Computed values

Calculations on HfO<sub>2</sub> (orthorhombic, Pca21, polar) with 6.25% of the anions replaced by Se (zero stress, Hf<sub>32</sub>O<sub>60</sub>Se<sub>4</sub> supercell, single domain, axis 1 ∥ long axis, axis 3 ∥ P (fluorite reference)) with r2SCAN+rVV10 (remark: not checked against measurements) yield a d33 of -4.6 pm/V, a d31 of -2.8 pm/V, a d32 of 1.6 pm/V, a d15 of -0.9 pm/V, a d24 of 6.0 pm/V and a d33,f (clamped film, along c) of -4.84 pm/V. Calculations on polar o-HfO<sub>2</sub> co-doped on the cation sublattice with Mg (6.25%) and Nb (12.5%) (cell and ions relaxed to zero stress, single Hf<sub>26</sub>Nb<sub>4</sub>Mg<sub>2</sub>O<sub>64</sub> SQS cell, single-domain state, 1 along the long axis, 3 along P measured from the fluorite phase) with LDA (remark: not checked against measurements) yield a d33 of -2.4 pm/V, a d31 of -2.6 pm/V, a d32 of -2.0 pm/V, a d15 of -2.0 pm/V, a d24 of 8.2 pm/V and a d33,f (clamped film, along c) of -3.89 pm/V. Calculations on cation–anion codoped Pca2₁ ZrO<sub>2</sub> (V on 3.12% of cation sites, N on 1.56% of anion sites) (cell and ions relaxed to zero stress, single Zr<sub>31</sub>VO<sub>63</sub>N SQS cell, single-domain state, 1 along the long axis, 3 along P measured from the fluorite phase) with r2SCAN (remark: not checked against measurements; functionals disagree widely) yield a d33 of -1.7 pm/V and a d33,f (clamped film, along c) of -4.11 pm/V. Calculations on polar orthorhombic (Pca21) ZrO2 with Eu on 12.5% of the cation sites and compensating vacancies on 3.12% of the O sites (stress-free, one quasi-random Zr28Eu4O62 cell, single domain, axis 1 the long one and 3 along the polarization as counted from fluorite) with LDA (remark: not checked against measurements; a more distorted form of the stress-free polar phase is lower; functionals disagree widely) yield a d33 of -5.4 pm/V and a d33,f (clamped film, along c) of -1.02 pm/V. With r2SCAN+rVV10, we obtain for polar orthorhombic (Pca21) ZrO2 with La on 6.25% of the cation sites, Sc on 6.25% of the cation sites and compensating vacancies on 3.12% of the O sites (stress-free, one quasi-random Zr28La2Sc2O62 cell, single domain, axis 1 the long one and 3 along the polarization as counted from fluorite) (remark: not checked against measurements; a more distorted form of the stress-free polar phase is lower) a d33 of -2.7 pm/V, a d31 of -0.5 pm/V, a d32 of -3.6 pm/V, a d15 of -1.4 pm/V, a d24 of 8.7 pm/V and a d33,f (clamped film, along c) of -4.16 pm/V. With PBEsol, we obtain for polar orthorhombic (Pca21) HfO2 with Ba on 6.25% of the cation sites and Ta on 12.5% of the cation sites (stress-free, one quasi-random Hf26Ta4Ba2O64 cell, single domain, axis 1 the long one and 3 along the polarization as counted from fluorite) (remark: not checked against measurements) a d33 of -1.8 pm/V, a d31 of -4.7 pm/V, a d32 of -3.4 pm/V, a d15 of -4.2 pm/V, a d24 of 6.4 pm/V and a d33,f (clamped film, along c) of -4.36 pm/V. With r2SCAN+rVV10, we obtain for polar o-Hf<sub>0.25</sub>Zr<sub>0.75</sub>O<sub>2</sub> with 3.12% of the cations replaced by Ti (cell and ions relaxed to zero stress, single Zr<sub>24</sub>Hf<sub>7</sub>TiO<sub>64</sub> SQS cell, single-domain state, 1 along the long axis, 3 along P measured from the fluorite phase) (remark: not checked against measurements) a d33 of -2.7 pm/V, a d31 of -4.0 pm/V, a d32 of -3.0 pm/V, a d15 of -4.1 pm/V, a d24 of 7.9 pm/V and a d33,f (clamped film, along c) of -4.70 pm/V. With r2SCAN, we obtain for polar o-HfO<sub>2</sub> co-doped on the cation sublattice with Sc (12.5%) and Mo (6.25%) (cell and ions relaxed to zero stress, single Hf<sub>26</sub>Sc<sub>4</sub>Mo<sub>2</sub>O<sub>64</sub> SQS cell, single-domain state, 1 along the long axis, 3 along P measured from the fluorite phase) (remark: not checked against measurements) a d33 of -2.1 pm/V, a d31 of -7.7 pm/V, a d32 of -1.9 pm/V, a d15 of -6.8 pm/V, a d24 of 6.3 pm/V and a d33,f (clamped film, along c) of -4.22 pm/V. Calculations on wurtzite-phase AlN in which arsenic occupies 2.08% of the anion positions (Al<sub>48</sub>N<sub>47</sub>As supercell, cell relaxed to zero stress, no domain walls) with LDA (remark: the same calculation in r2SCAN+rVV10 missed its lab check) yield a d33 of 6.2 pm/V, a d31 of -2.5 pm/V, a d15 of -3.2 pm/V and a d33,f (clamped film, along c) of 4.64 pm/V. Calculations on polar orthorhombic (Pca21) Hf0.5Zr0.5O2 with Mg on 6.25% of the cation sites and Nb on 12.5% of the cation sites (stress-free, one quasi-random Hf13Zr13Nb4Mg2O64 cell, single domain, axis 1 the long one and 3 along the polarization as counted from fluorite) with r2SCAN+rVV10 (remark: not checked against measurements) yield a d33 of -2.1 pm/V, a d31 of -4.9 pm/V, a d32 of -2.5 pm/V, a d15 of -3.5 pm/V, a d24 of 8.3 pm/V and a d33,f (clamped film, along c) of -4.19 pm/V. Calculations on cation–anion codoped Pca2₁ HfO<sub>2</sub> (La on 3.12% of cation sites, H on 1.56% of anion sites) (cell and ions relaxed to zero stress, single Hf<sub>31</sub>LaO<sub>63</sub>H SQS cell, single-domain state, 1 along the long axis, 3 along P measured from the fluorite phase) with r2SCAN (remark: not checked against measurements) yield a d33 of -1.7 pm/V, a d31 of -3.9 pm/V, a d32 of -1.6 pm/V, a d15 of -3.5 pm/V, a d24 of 6.1 pm/V and a d33,f (clamped film, along c) of -3.31 pm/V. With r2SCAN+rVV10, we obtain for polar orthorhombic (Pca21) Hf0.5Zr0.5O2 with Y on 3.12% of the cation sites and P on 3.12% of the cation sites (stress-free, one quasi-random Hf15Zr15YPO64 cell, single domain, axis 1 the long one and 3 along the polarization as counted from fluorite) (remark: not checked against measurements) a d33 of -1.9 pm/V, a d31 of -3.1 pm/V, a d32 of -2.4 pm/V, a d15 of -2.2 pm/V, a d24 of 7.9 pm/V and a d33,f (clamped film, along c) of -3.73 pm/V.